Computed values

We ran r2SCAN+rVV10 on a polar o-phase (Pca21) HfO2 (001) film with 7 layers of metal ions and vacuum on both sides (polar axis: c, adsorbates: none, face labels: as-cut polarization) (remark: not checked against measurements; the film left that phase as it relaxed, and what it became depends on the search; the k-mesh can miss a band edge) and found that its ionisation energy E_I on the P+ side is 7.44 eV, its IE of the P⁻ face is 7.50 eV, its depth of the conduction band minimum below the vacuum level of the positive polar face is 3.21 eV, its electron affinity E_vac − E_C on the side with negative bound polarization charge is 3.27 eV and its calculated E_gap (counting any surface states) is 4.23 eV.